Calculated properties

## tetragonal (P42/nmc) HfO2 co-doped with Al on 6.25% and Si on 3.12% of the cation sites, with compensating vacancies on 1.56% of the O sites, no applied stress, one SQS realization with cell contents Hf29Al2SiO63
r2SCAN results
remark: not checked against measurements; the tetragonal cell is distorted, and is tetragonal only on average
calculated energy gap (counting any defect levels): 4.8 eV

## coherent epitaxial Fe layer on clean TaC(100), 2 ML
r2SCAN+rVV10 results
WF: 3.80 eV
shortest interfacial bond length to substrate C: 1.92 Å
net Bader charge per atom of the first layer: 0.03 e
abs(μ_spin) per atom (Hirshfeld, top layer): 3.21 Bohr magnetons
E_d − E_F of the surface layer: -1.41 eV

## AsH3 adsorbate on a hydroxylated monoclinic HfO2(-111) surface with terminal and bridging OH coverages of 2.3 and 2.3 per nm², respectively, molecular adsorption, coverage 0.76 nm⁻²
r2SCAN+rVV10 results
distortion energy of the surface on adsorption: 0.07 eV
E(adsorbate in adsorbed geometry) − E(relaxed free adsorbate): 0.04 eV
adsorbate-surface interaction energy E_int at the adsorbed geometry: -0.79 eV
nonlocal correlation contribution to the adsorption energy (dispersion): -0.22 eV
change in vibrational zero-point energy (ZPE) due to adsorption: 0.07 eV
top harmonic vibrational wavenumber of the adsorbate: 2274 cm⁻¹

## the reaction Al(CH3)Cl* → AlCl* + CH3* on Al-terminated Al3Ta(110)
optB88-vdW//rev-vdW-DF2 results
remark: the same calculation in rev-vdW-DF2 missed its lab check; the saddle has no imaginary mode on a rigid slab
forward activation barrier from the adsorbed reactant: 0.74 eV

## isolated neutral Br–Sr atom pair, lowest-lying state found, unrestricted orbitals
scalar-relativistic Hartree-Fock results
remark: unlike r2SCAN's
net number of unpaired spins at a separation of 0.35 Å: 3
net number of unpaired spins at a separation of 0.9 Å: 3

## WS2 multilayer with 3 layers ordered AbA, CaC, AbA from bottom to top, stacking listed bottom to top, anions in uppercase
HSE06 on r2SCAN+rVV10 geometries results
remark: not checked against measurements
CBM weight on layer 2 from the bottom: 100 %
CBM weight on layer 3 from the bottom: 0.00 %

## cubic gallium antimonide in F-43m, (111) ISF, ε_∥ = +2% (biaxial, in-plane, tension positive), repeat distance 49 Å
r2SCAN results
remark: not checked against measurements
calculated band gap reduction: 0.050 eV
ΔE_VBM (E_VBM minus that of the perfect crystal): 0.044 eV
conduction band offset relative to the perfect crystal (positive upward): -0.005 eV

## cubic hafnium mononitride in Fm-3m, Pt interstitial migration
optB86b-vdW on r2SCAN geometries results
remark: not checked against measurements
activation energy for migration in three dimensions: 2.24 eV
solution energy at the highest saddle point, relative to bulk Pt: 10.98 eV
energy of the true interstitial relative to the lowest-energy configuration, in which it occupies a host site: 1.73 eV
diffusion barrier between interstitial sites, excluding paths that rest on a host atom's site: 0.51 eV

## amorphous In-Ga-Zn oxide (In:Ga:Zn = 3:1:2), O atom (neighbours Ga at 1.85 Å (which has 4 O), In at 2.11 Å (5 O), In at 2.13 Å (6 O)), defect-free, quenched sample 4
r2SCAN ΔSCF results
remark: not checked against measurements; a learned potential made the glass
O 1s XPS binding energy shift vs. the mean over O atoms in the defect-free film: -0.18 eV

## gas-phase DI channel e⁻ + RuOCl2 → 2e⁻ + RuCl2⁺ + O
PBE0-D3(BJ)//ωB97X-D3(BJ) results
remark: not checked against measurements; a ground state's spin is unsure
thermodynamic energy threshold E_thr at 0 K: 13.70 eV

## methylated amorphous SiO2 with 2.8 × 10¹⁴ Si-CH3/cm² and 1.4 × 10¹⁴ OH/cm² (SiOCH model), reaction [C2H3O2]* + Ru(C6H6)(chd) → [C2H3O2]Ru(C6H6)* + chd (Ru(C6H6)(chd) = (benzene)(1,3-cyclohexadiene)ruthenium) at a full inhibitor layer of acetic acid (bound by AcOH + OH* → C2H3O2* + H2O; 0.7 per nm²), 1.45 nm² supercell, gas pressure 10 Pa
transition-state theory on optB88-vdW//r2SCAN+rVV10 results
remark: not checked against measurements; from a constrained structure, not a true saddle; one patch of a glass that a learned potential made; the products lie above the transition state; the separated products may be too high; the slab may have a lower form; with estimated vibrations
log10 of the net turnover frequency in s⁻¹ at 150 °C, neglecting competing reactions: -32.3
log10 of the net turnover frequency in s⁻¹ at 250 °C, neglecting competing reactions: -25.8
log10 of the net turnover frequency in s⁻¹ at 350 °C, neglecting competing reactions: -21.4

## amorphous mixed oxide of indium, gallium and zinc in the atomic proportions 1:1:2, O atom (bonded to 2 In and 2 Zn; 3.03 Å from the defect) at interstitial H (charge +1; as a hydroxyl; nearest metals Ga at 2.4 Å, Zn at 2.5 Å, Zn at 2.6 Å, Zn at 2.8 Å and Ga at 2.9 Å)
r2SCAN results
remark: such values missed their lab check; a learned potential made the glass
¹⁷O quadrupolar coupling constant C_Q: -2.42 MHz
asymmetry η_Q of the quadrupole coupling tensor: 0.74

## W(110) (clean surface), inhibitor layer of 1-hexene (bound by BuCHCH2 → C6H11* + ½ H2), 1.48 nm² periodic slab model
rev-vdW-DF2//r2SCAN+rVV10 results
remark: r2SCAN+rVV10 missed its lab check on layers' densities and losses
maximum coverage before sites run out or added molecules gain over 1.9 eV less than the first: 3.4 molecules per nm²

## Ru(0001), with a quarter layer of O in hcp hollows (2×2), C atom (bonded to H, C and S, and to O of the surface) of intact adsorbed thiophene, coverage 0.99 per nm²
r2SCAN ΔSCF on r2SCAN+rVV10 geometries results
remark: not checked against measurements; partly dissociated, with a bond stretched by over 18%; a bond of the surface opens
core-level C 1s binding-energy shift (relative to C bonded to H, C and S in gaseous thiophene, after adding the adsorbate-free surface's work function): 0.19 eV
initial-state part of the C 1s shift (relative to C bonded to H, C and S in gaseous thiophene, after adding the adsorbate-free surface's work function): 2.76 eV
final-state (screening) part of the C 1s shift (relative to C bonded to H, C and S in gaseous thiophene, after adding the adsorbate-free surface's work function): -2.57 eV

## bare Mo(110), reaction [C6H5N]H* + MoOF4 → [C6H5N]MoOF3* + HF at a full inhibitor layer of aniline (bound by aniline → C6H6N* + ½ H2; 2.6 per nm²), 1.54 nm² cell, gas at 10 Pa
transition-state theory on rev-vdW-DF2//r2SCAN+rVV10 results
remark: not checked against measurements; each molecule is taken to wait as the bound ion; its electronic state is in doubt; the adsorbed precursor is ionized, so this holds only at about one per cell; with estimated vibrations
log10 of the net turnover frequency in s⁻¹ at 250 °C, neglecting competing reactions: -6.2
log10 of the net turnover frequency in s⁻¹ at 400 °C, neglecting competing reactions: -4.1
log10 of the net turnover frequency in s⁻¹ at 550 °C, neglecting competing reactions: -3.3

## lutetium-doped wurtzite GaN (33.3% of cation sites), stress-free, one Ga32Lu16N48 SQS, most favourable unconstrained ferroelectric reversal path identified in a cell of 48 f.u.
r2SCAN+rVV10 results
volume per cation at the transition state: 26.01 Å^3
c/a ratio at the transition state: 1.559
calculated energy gap (at the transition state): 2.0 eV